Ru2Al3 [I4/mmm], K migration by the vacancy mechanism, on Al's site, paired with a vacancy of Al, rich limits set by the pure elements or spontaneous vacancies, ignoring other compounds by RPBE on r²SCAN geometries (remark: the same calculation in r2SCAN missed its lab check; an upper bound; diffusion in real samples may be far faster) → activation energy of diffusion with equilibrium vacancies (Ru-rich) 2.65 eV, activation energy of diffusion with equilibrium vacancies (Al-rich) 3.78 eV
wurtzite ZnO doped with 33.3% Co on the cation sites, stress-free, one quasi-random Zn32Co16O48 cell by DFT (LDA) (remark: not checked against measurements; an electronic state is unsure) → lattice constant a 3.161 Å, lattice constant c 5.123 Å
gas-phase ion-pair formation e⁻ + Se(NMe2)2 → Se(NMe2)⁻ + NMe2⁺ (rearranged) + e⁻ by B2GP-PLYP-D3(BJ)//ωB97X-D3(BJ) (remark: not checked against measurements) → thermochemical threshold energy at 0 K 6.15 eV
Si adatom on Mg(0001) by RPBE (remark: the same calculation in r2SCAN+rVV10 missed its lab check on barriers) → hopping diffusion barrier in the easiest direction 0.145 eV, barrier for exchange with a surface atom 0.253 eV
α-cristobalite SiO2(101) with 4.9 single silanols per nm², C atom (in C10H24N3O3W; bonded to 3 H and N) of the adsorbed product of the step O-W(NtBu)2(NMe2)* + O3 → O-W(NtBu)2(NMeCH2-OOOH)* (earlier: W(NtBu)2(NMe2)2 binds at O-H and loses NMe2 as HNMe2), coverage 0.61 per nm² by r²SCAN+rVV10 (remark: the product may have lower forms) → shortest bond length C-H 1.09 Å, longest bond length C-H 1.10 Å, bond length C-N 1.47 Å, height above the adsorbate-free surface's top heavy atom 1.8 Å
HfSi2 [Cmcm], free-standing 0.82 nm diameter [001] nanowire, 12 atoms per repeat, as Hf4Si8 by RPBE on rescaled r²SCAN geometries (remark: this method missed its lab check on elements' work functions) → work function 3.99 eV
beta-Si<sub>3</sub>N<sub>4</sub> [P6<sub>3</sub>/m], Tc<sub>Si</sub>, net spin 2 μB at charge -5 and 1 μB at charge -6 by DFT-r2SCAN (remark: an unsure charge correction; such values missed their lab check) → emission width at 0 K (hole capture at charge -6) 0.52 eV
reaction of SiBr<sub>4</sub> with CH<sub>3</sub>CH(CH<sub>3</sub>)OH to form SiBr<sub>3</sub>OCH(CH<sub>3</sub>)<sub>2</sub> and HBr in the gas phase by ωB97M-V//ωB97X-D3(BJ) → reaction enthalpy at 298 K -41.3 kJ/mol, Gibbs energy of reaction at 100 °C and 1 bar -33.2 kJ/mol, Gibbs energy of reaction at 200 °C and 1 bar -30.3 kJ/mol, Gibbs energy of reaction at 300 °C and 1 bar -27.5 kJ/mol, Gibbs energy of reaction at 400 °C and 1 bar -24.6 kJ/mol
fifth intermediate in the aqueous cleavage of the Si-N bond of SiF3-NHSiF3 (a cluster model of silicon nitride) by water (helped by H3PO4), 3 further explicit waters, etchant at 1 mol/L, associative path; at this point: adduct by ωB97M-V/SMD//B3LYP-D4 → Si-N Wiberg bond order (bond to the leaving group) 0.35, intrinsic atomic orbital charge on the central Si 2.03 e, intrinsic atomic orbital charge on the leaving N -1.00 e, Si-O Wiberg bond order (new bond) 0.75
breaking of the Si-O bond in a cluster model of SiO<sub>2</sub>, Si(OH)<sub>3</sub>-OSiH<sub>3</sub>, on reaction with H<sub>3</sub>PO<sub>4</sub> in the aqueous phase, 6 further explicit waters, etchant at 1 mol/L, associative path by LC-ωPBE-D3(BJ)/SMD//B3LYP-D4 (remark: this method missed its lab check; in ωB97M-V/SMD it lies below a neighboring minimum, so is no barrier from that side) → Gibbs energy of the second transition state relative to the separated reactants (H transfer, 25 °C) 60.2 kJ/mol
gas-phase dissociative ionization e⁻ + Pt(MeCp)HMe2 → Pt(MeCp)Me2⁺ + H + 2 e⁻ by PBE0-D3(BJ)//ωB97X-D3(BJ) (remark: not checked against measurements) → thermochemical threshold energy at 0 K 9.41 eV
ferroelectric Pca2_1 HfO<sub>2</sub>(001) film sandwiched between Ti-terminated TiN(111) electrodes under short-circuit conditions, 8 cation planes thick, rock-salt TiN strained to fit the film, abrupt single-domain model, polarization counted from cubic fluorite, with 1/2 F added for each outermost cation at its top interface, polarized away from the top interface by r²SCAN+rVV10 (remark: not checked against measurements; includes any change in the interface's reconstruction) → energy change from the stoichiometric interface (relative to F2 at 0 K, uncorrected) -4.84 eV per F added
perovskite cell of 8 BaTiO<sub>3</sub> units with co-substitution of 1 Ti by Nb and 1 O by N, lowest arrangement found, stress-free, space group Cm by DFT-PBEsol (remark: not checked against measurements) → lowest zone-center optical phonon (40-atom cell, no LO-TO splitting) 94 cm-1, highest zone-center optical phonon (40-atom cell, no LO-TO splitting) 874 cm-1
α-BeO, Na<sub>Be</sub> by DFT-HSE06 (remark: a lower state may be missing; not checked against measurements) → zero phonon line (electron capture at charge 0) 8.47 eV, relaxation energy (electron capture at charge 0) 1.33 eV, mean phonon energy (electron capture at charge 0) 108 meV, lower bound on the Huang Rhys factor (electron capture at charge 0) 12.3, classical barrier to nonradiative capture (electron capture at charge 0) 9.58 eV, emission peak if radiative (electron capture at charge 0) 7.14 eV
SiC [P6<sub>3</sub>mc], Mo_Si at the C-core 30° Shockley partial in the basal plane, 4H polytype, Burgers vector 1/3⟨1-100⟩, line along ⟨11-20⟩, glide plane (0001), core structure: glide set, with its core atoms paired along the line, one defect per 12.3 Å of line by HSE06 on r²SCAN geometries (remark: the same calculation in r2SCAN missed its lab check in Si) → binding energy to the dislocation (positive if they attract, Fermi level 0.46 eV above the valence band) 0.75 eV, binding energy to the dislocation (positive if they attract, Fermi level 2.39 eV above the valence band) 1.46 eV
Co [P6<sub>3</sub>/mmc], kink in the alternating A- and B-type close-packed steps on the (0001) surface, unreconstructed, from the vicinal (-1 3 -2 18) surface with kinks 6.1 Å apart and terraces 7.7 Å wide, mean of the A and B steps, mean over the Co atoms with 9 neighbours within 2.92 Å by DFT-PBEsol → outward displacement from the bulk site (normal to the vicinal surface) -0.04 Å, mean change in its bond lengths from the bulk -1.0 %, centre of its occupied d states (relative to the Fermi level) -2.05 eV, atomic magnetic moment 1.70 μB
amorphous Ga-Zn mixed oxide with a molar Ga-to-Zn ratio of 1:1, Ga atom (bonded to 4 O at 1.79 to 1.93 Å), defect-free, quenched sample 3 by LAK on r²SCAN geometries (remark: such values missed their lab check; a learned potential made the glass) → quadrupole coupling C_Q of ⁷¹Ga 24.6 MHz
zinc-blende GaAs [F-43m], Pt<sub>i</sub>, charge +1, spin 1/2, about C1 symmetry, nucleus: As with 4 Ga at 2.41 to 2.47 Å, 3.93 Å from the atom with the most spin by PBEsol on HSE06 geometries (remark: the isotropic part lacks core polarization; in a test radical the isotropic part was over 25% off the all-electron value) → isotropic ⁷⁵As hyperfine coupling a 14.2 MHz, axial ⁷⁵As hyperfine coupling b (A∥ = a + 2b) 11.3 MHz
H adatom on Si-terminated tetragonal WSi<sub>2</sub>(112) at an initial I coverage of 5.6 nm⁻², 1.24 nm² cell by RPBE//rev-vdW-DF2 (remark: the same calculation in rev-vdW-DF2 missed its lab check on clean surfaces; the surface itself rearranges; the layer has a lower arrangement that the search missed; may include a further rebuilding of the surface) → formation energy (against H2(g)) -0.10 eV, change in adsorption energy from the clean surface (positive if weaker) 0.42 eV
intermediate of the gas-phase ligand exchange Rh(EtCp)(cod) + Al(CH3)3 → Rh(CH3)(cod) + Al(EtCp)(CH3)2, singlet, with both the old and the new bonds; cod: 1,5-cyclooctadiene by ωB97M-V//ωB97X-D3(BJ) (remark: not checked against measurements) → enthalpy at 298 K relative to the separated reactants 25.3 kJ/mol
SiCl<sub>4</sub>* → SiCl<sub>3</sub>* + Cl* step on Si-terminated Mo<sub>3</sub>Si(110) at a N(CH<sub>3</sub>)<sub>2</sub> precoverage of 3.7 nm⁻², 1.35 nm² cell by RPBE//rev-vdW-DF2 (remark: the search may have missed a lower arrangement of the layer; DFT didn't follow the whole path; the clean surface's value is doubtful) → energy of the transition state less that on the clean surface, both relative to the gas 1.84 eV
alpha-Al<sub>2</sub>O<sub>3</sub>, Re<sub>Al</sub>, charge +2, spin 1, about C1 symmetry, nucleus: Re with 6 O at 1.88 to 2.00 Å, part of the defect and with the most spin by r²SCAN on HSE06 geometries (remark: transition-metal guests' couplings missed their lab check; the orbital term is left out, and may be large) → axial ¹⁸⁷Re hyperfine coupling b (A∥ = a + 2b) 98.2 MHz
non-crystalline In–Ga–Zn oxide with [In]:[Ga]:[Zn] = 4:1:1, O atom (bonded to 3 In at 2.04 to 2.18 Å), defect-free, quenched sample 6 by LAK on r²SCAN geometries (remark: such values missed their lab check; a learned potential made the glass) → quadrupole coupling C_Q of ¹⁷O 5.33 MHz
an O vacancy near the interface of HfO2/SiO2 on Si0.75Ge0.25(001) strained to Si, 2.6 Å into the amorphous SiO2 from interface 1, the upper (001) face of Si0.75Ge0.25 against SiO2, total charge 0, reaction: among the atoms of Si-Si + H2O, a step that breaks Si-H and O-H and forms Si-H and O-H by RPBE + transition-state theory with a kT/h prefactor (remark: one path at one site in one model; a more direct path may be much lower; not checked against measurements) → log10 of the zero-point-corrected forward rate per second (at 125 °C) -24.0, log10 of the zero-point-corrected forward rate per second (at 400 °C) -8.7, log10 of the zero-point-corrected reverse rate per second (at 125 °C) -24.4, log10 of the zero-point-corrected reverse rate per second (at 400 °C) -8.9